MgAgCd$_{2}$ (space group #59) | DFT (r2SCAN) | atomic volume: 19.4 Å^3/atom
Cs$_{2}$MoBr$_{2}$Cl$_{4}$ (space group #139) | r2SCAN+U+rVV10 | magnetic moment per atom: 0.00 μB/atom
Sc2RhPd (space group Fm-3m) | DFT (r2SCAN) | Fermi-level DOS projected onto Sc 3d orbitals (per eV per Sc atom): 0.47 | Fermi-level DOS projected onto Rh 4d orbitals (per eV per Rh atom): 0.37 | Fermi-level DOS projected onto Pd 4d orbitals (per eV per Pd atom): 0.22
Tl$_{2}$MnUCl$_{8}$ (space group #10) | r2SCAN+U+rVV10 | enthalpy of formation: -1.62 eV/atom
RbSmP$_{4}$O$_{12}$ (space group #15) | DFT (r2SCAN) | electron occupation of the 4p subshell per rubidium atom: 6.0 | band center ε_4p − E$_{VBM}$ of occupied Rb states: -8.18 eV | electron occupation of the 5d subshell per samarium atom: 1.1 | band center ε_5d − E$_{VBM}$ of occupied Sm states: -3.58 eV | electron occupation of the 3p subshell per phosphorus atom: 1.1 | band center ε_3p − E$_{VBM}$ of occupied P states: -5.68 eV
CdP2O6 (space group C2/c) | DFT (r2SCAN) | compression modulus: 50 GPa
Na$_{3}$YSc$_{2}$S$_{6}$ (space group #12) | DFT (r2SCAN) | electric field gradient (EFG) V$_{zz}$ at yttrium nuclei: 2.04 ×10²¹ V/m² | η$_{Q}$(Y): 0.10 | electric field gradient (EFG) V$_{zz}$ at scandium nuclei: 0.21 ×10²¹ V/m² | η$_{Q}$(Sc): 0.30 | magnitude of e²qQ/h at the Sc site: 1.13 MHz | highest NQR transition frequency for Sc: 0.240 MHz
YSc4Rh2 (space group P21/m) | DFT (r2SCAN) | shortest Sc–Rh distance: 2.61 Å | shortest Y–Rh distance: 2.79 Å
HoPtAl (space group #62) | DFT (r2SCAN) | interband contribution to ε$_{2}$ at 0.5 eV: 42 | interband contribution to ε$_{2}$ at 0.75 eV: 44 | interband contribution to ε$_{2}$ at 1 eV: 42 | interband contribution to ε$_{2}$ at 1.25 eV: 35 | interband contribution to ε$_{2}$ at 1.5 eV: 24 | interband contribution to ε$_{2}$ at 2 eV: 15
Sc$_{2}$InN (space group #194) | DFT (r2SCAN) | modulus of rigidity (G): 75.3 GPa | E: 184 GPa | Poisson's coefficient ν: 0.22 | crystallographic density D$_{x}$: 5.30 g/cm^3 | bulk modulus −V(∂P/∂V): 108 GPa | universal anisotropy index (5G_V/G$_{R}$ + K$_{V}$/K$_{R}$ − 6): 0.05
La$_{2}$Rh$_{3}$IrSb$_{4}$ (space group #115) | DFT (r2SCAN) | enthalpy of formation: -0.89 eV/atom
V$_{4}$AlC$_{2}$Sb (space group #187) | DFT (r2SCAN) | average Bader volume per V atom: 9.9 Å^3 | average Bader volume per Al atom: 18.1 Å^3 | average Bader volume per C atom: 11.2 Å^3 | average Bader volume per Sb atom: 21.9 Å^3
CaCo$_{2}$SbN (space group #63) | DFT (r2SCAN) | plasma frequency ω$_{p}$: 1.33 eV | Fermi velocity v$_{F}$ (rms): 2.13 ×10⁵ m/s | ρ·λ: 68.6 ×10⁻¹⁶ Ω m² | lowest plasma frequency ω$_{p}$: 1.18 eV | maximum plasma energy ħω_p: 1.57 eV | product of bulk resistivity and mean free path (ρ$_{0λ}$) along the optimal axis: 54.1 ×10⁻¹⁶ Ω m²
NbPd5Cu2 (space group I4/mmm) | DFT (r2SCAN) | atomic volume: 14.3 Å^3/atom
Sr4Pd5Zn3 (space group P-6m2) | DFT (r2SCAN) | NN Pd–Pd separation: 2.54 Å | shortest Pd–Zn distance: 2.54 Å | shortest Sr–Pd distance: 3.27 Å
CsRb$_{2}$PbBr$_{5}$ (space group #71) | r2SCAN+rVV10 | density-of-states mass of conduction electrons: 2.0 m0 | CB effective density of states at room temperature: 6.8e+19 cm^-3 | energy distance from the lowest conduction band to the next: 0.73 eV | m$_{h}$*: 0.57 m0 | m$_{h}$* (DOS): 2.1 m0 | N$_{v}$ at room temperature: 7.7e+19 cm^-3
Au$_{4}$Zn$_{3}$ (space group #229) | DFT (r2SCAN) | interband contribution to ε$_{2}$ at 3 eV: 3.5 | interband contribution to ε$_{2}$ at 5 eV: 3.7
Ag$_{2}$PbMgCl$_{6}$ (space group #146) | r2SCAN+rVV10 | electric field gradient (EFG) V$_{zz}$ at lead nuclei: 3.01 ×10²¹ V/m² | η$_{Q}$(Pb): 0.00 | electric field gradient (EFG) V$_{zz}$ at magnesium nuclei: 0.016 ×10²¹ V/m² | η$_{Q}$(Mg): 0.00 | magnitude of e²qQ/h at the Mg site: 0.075 MHz | highest NQR transition frequency for Mg: 0.022 MHz
UPH (space group #187) | DFT (r2SCAN) | enthalpy of formation: -0.94 eV/atom
Sr$_{3}$Pd$_{2}$Au (space group #65) | DFT (r2SCAN) | total DOS at the Fermi energy calculated with SOC: 0.36 per eV per atom
Al2S3 (space group Fddd) | r2SCAN shifted to the HSE06 gap | long-wavelength limit of the optical refractive index n$_{∞}$: 2.47 | electronic part of the relative permittivity (ε$_{el}$): 6.08 | 589 nm refractive index: 2.57 | birefringence Δn at long wavelengths: 0.027 | refractive-index anisotropy at 589 nm: 0.031 | energy at which direct absorption first reaches 1 per micrometre: 3.34 eV
Ca$_{3}$Ag$_{2}$In (space group #123) | DFT (r2SCAN) | interband contribution to ε$_{2}$ at 0.5 eV: 46 | interband contribution to ε$_{2}$ at 0.75 eV: 32 | interband contribution to ε$_{2}$ at 1 eV: 19 | interband contribution to ε$_{2}$ at 1.25 eV: 12 | interband contribution to ε$_{2}$ at 1.5 eV: 7.5 | interband contribution to ε$_{2}$ at 2 eV: 6.3
C$_{10}$H$_{14}$B$_{2}$Cl$_{4}$N$_{2}$O$_{4}$Pt (space group #2) | r2SCAN+rVV10 | magnitude of e²qQ/h at the B site: 2.89 MHz | highest NQR transition frequency for B: 1.46 MHz
Rh$_{5}$PdIn$_{6}$ (space group #65) | DFT (r2SCAN) | absorption cross section per unit volume of a small sphere in water from 400 to 700 nm: 21 μm²/μm³ | absorption cross section per unit volume of a small sphere in water from 700 to 1350 nm: 8.3 μm²/μm³
TlAg2IrCl6 (space group R-3) | r2SCAN+rVV10 shifted to the HSE06 gap | ordinary refractive index at 589 nm: 2.09 | refractive index along the c axis at 589 nm: 2.10
Ni$_{3}$Cu (space group #47) | DFT (r2SCAN) | compression modulus: 203 GPa
CaZn2(AsO4)2 (space group P-1) | hybrid DFT (HSE06) | computed E$_{g}$ (direct): 4.99 eV | computed SOC-corrected band gap: 4.94 eV
C$_{12}$H$_{12}$Dy$_{2}$N$_{2}$O$_{16}$ (space group #2) | hybrid DFT (HSE06) (remark: 4f levels left out) | computed energy band gap: 4.87 eV
CoNi2Pt (space group I4/mmm) | DFT (r2SCAN) | magnetization: 0.95 T | Fermi-level spin polarization: -72 %
Ba$_{5}$RhAu$_{2}$ (space group #15) | DFT (r2SCAN) | plasma frequency ω$_{p}$: 1.53 eV | Fermi velocity v$_{F}$ (rms): 2.28 ×10⁵ m/s | ρ·λ: 51.0 ×10⁻¹⁶ Ω m² | lowest plasma frequency ω$_{p}$: 1.47 eV | maximum plasma energy ħω_p: 1.58 eV | product of bulk resistivity and mean free path (ρ$_{0λ}$) along the optimal axis: 48.9 ×10⁻¹⁶ Ω m²
WO3 (space group Pbcn) | DFT (r2SCAN) | electron occupation of the 5d subshell per tungsten atom: 3.0 | band center ε_5d − E$_{VBM}$ of occupied W states: -4.31 eV | electron occupation of the 2p subshell per oxygen atom: 4.8 | band center ε_2p − E$_{VBM}$ of occupied O states: -2.65 eV
InNpSnCl$_{6}$ (space group #163) | r2SCAN+U | ΔE$_{hull}$: 91 meV atom⁻¹ | crystallographic density D$_{x}$: 3.68 g/cm^3